First-principles data

Crystal  Case  Method  Remark  out-of-plane IR intensity per cell [km/mol]
β-Si3N4(0001) with 6.0 NH2 and 6.0 NH per nm²  band of the Si-N stretch of NH2 bonded to Hf and Si (3 modes per cell) at the reacting site after the step N-H* + HfI4 → N-HfI3* + HI, 1.5 nm² cell  r²SCAN+rVV10  not checked against measurements; the product may have lower forms  140